Computed values

## Sr2ScNbO6 (space group I4/m, no. 87)
GW (G0W0 from r²SCAN) results
calculated minimum vertical band gap: 4.810 eV

## Ga7N3P3As (space group Imm2, no. 44)
HSE06 hybrid DFT results
calculated minimum vertical band gap: 0.636 eV

## Ti6SiC2F6 (space group P-31m, no. 162)
HSE06 hybrid DFT results
calculated minimum vertical band gap: 0.381 eV

## C20H14N4 (space group P-1, no. 2)
GW (G0W0 from r²SCAN) results
calculated minimum vertical band gap: 3.998 eV

## VS2H (space group R3m, no. 160), +3% [1-100] uniaxial strain, lateral dimensions fixed
r2SCAN meta-GGA results
calculated minimum vertical band gap: 2.180 eV

## TiSn3SSe7 (space group P3m1, no. 156)
HSE06+D3(BJ) results
calculated minimum vertical band gap: 0.978 eV

## Cu2SiSe2S (space group Cmc2_1, no. 36)
RS-DDH results
calculated minimum vertical band gap: 1.827 eV

## RuIn3 (space group P42/mnm), +3% biaxial strain in the (110) plane, other dimensions held
CAM-B3LYP results
calculated minimum vertical band gap: 3.163 eV

## Mg2Cu3SbO6 (space group R-3c, no. 167), (10-10) plane strained biaxially by -0.8%
DFT (PBEsol) results
calculated minimum vertical band gap: 1.117 eV

## Sn2Si5C (space group I-4), +1.2% biaxial strain in the (001) plane
DFT (PBEsol) results
remark: doubtful: the gap is so narrow that the bands may be crossed or inverted
calculated minimum vertical band gap: 0.168 eV

## C6H2Cl2O4 (space group P2_1/c, no. 14), at a pressure of 3 GPa
DSH results
calculated minimum vertical band gap: 2.782 eV

## CaH2Te2 (space group P-3m1, no. 164)
DFT-LDA results
calculated minimum vertical band gap: 2.263 eV

## ordered Hf0.25Zr0.75O2 (space group I-42m, no. 121), (100) plane strained biaxially by +0.75%
HSE06 hybrid DFT results
calculated minimum vertical band gap: 5.736 eV
median energy of optical transitions: 9.851 eV

## C20H10N2 (space group P-1, no. 2), at a pressure of 4.5 GPa
DFT-LDA results
calculated minimum vertical band gap: 0.594 eV

## KInBr3 (space group R-3, no. 148)
r2SCAN meta-GGA results
calculated minimum vertical band gap: 2.070 eV

## ordered Mg0.25Cd0.25Hg0.5Te (space group P3m1, no. 156)
PBEsol0 results
remark: doubtful: differences from other cells or methods may come from unequal k-meshes, smearings or other settings
calculated minimum vertical band gap: 1.206 eV

## HgCdSeTe (space group P-4m2)
HSE06 hybrid DFT results
calculated minimum vertical band gap: 0.528 eV

## perovskite YScO3
HSE06 hybrid DFT results
calculated minimum vertical band gap: 6.309 eV
median energy of optical transitions: 10.26 eV

## Sc2Hg3Sb4 (space group P-43m, no. 215), +2.4% uniaxial strain parallel to [110]
HSE06 hybrid DFT results
calculated minimum vertical band gap: 1.045 eV

## C14H4S12 (space group P-1, no. 2), (001) plane strained biaxially by -2%
HSE06+D3(BJ) results
calculated minimum vertical band gap: 2.016 eV

## Hg2Cd4S3Se3 (space group P3m1)
DFT (PBEsol) results
remark: doubtful: the gap is so narrow that the bands may be crossed or inverted
calculated minimum vertical band gap: 0.029 eV

## ordered Ba1.5Sr0.5PbO3 (space group P-3m1, no. 164)
DD-RSH-CAM+SOC results
calculated minimum vertical band gap: 4.469 eV

## 36H-SiC (space group P3m1), +0.5% biaxial strain in the (0001) plane
HISS results
calculated minimum vertical band gap: 4.540 eV
experiment: unstrained SiC (cubic, F-43m): smallest direct gap 6.0 eV (300 K)

## RbSeO2F (space group P2_1/m, no. 11), (001) in-plane biaxial strain of +1.6%, no out-of-plane cell relaxation
HSE06 hybrid DFT results
calculated minimum vertical band gap: 5.265 eV
directional harmonic mean hole mass ⟨1/mh*⟩⁻¹: 3.773 mₑ
elastic strain energy: 0.938 meV per atom
avg. in-plane stress (+ = tension): 0.605 GPa

## ordered Sn0.5Si0.375Ge0.125 (space group P3m1, no. 156), (0001) plane strained biaxially by -1.5%
HSE06 hybrid DFT results
calculated minimum vertical band gap: 0.971 eV
elastic strain energy: 6.272 meV per atom
avg. in-plane stress (+ = tension): -2.433 GPa

## Mg3Cd3S4Se2 (space group P3m1, no. 156), (0001) in-plane biaxial strain of +3%, no out-of-plane cell relaxation
PBEsol+D3 results
calculated minimum vertical band gap: 1.339 eV

## ScTlSe2O8 (space group P-3m1, no. 164)
rSCAN results
calculated minimum vertical band gap: 4.556 eV

## Zn3Y2O6 (space group R3m, no. 160)
SCAN results
calculated minimum vertical band gap: 1.878 eV

## MgAg2ZrSe4 (space group I-4), +3.6% biaxial strain in the (001) plane, other dimensions held
HSE06 hybrid DFT results
calculated minimum vertical band gap: 3.016 eV
directional harmonic mean hole mass ⟨1/mh*⟩⁻¹: 1.148 mₑ
elastic strain energy: 19.39 meV per atom
avg. in-plane stress (+ = tension): 2.861 GPa

## PtTl2F6 (space group P-3m1, no. 164), +1.5% uniaxial strain parallel to [1-100]
DFT (PBEsol) results
calculated minimum vertical band gap: 2.275 eV

## ordered Ga0.5Al0.5Te0.375Se0.125S0.5 (space group P3m1, no. 156)
r²SCAN+D3(BJ) results
calculated minimum vertical band gap: 1.342 eV

## ordered Hf0.5Zr0.5O2 (space group Cmmm, no. 65), +0.75% shear deformation between [100] and [001]
SCAN0 results
calculated minimum vertical band gap: 6.422 eV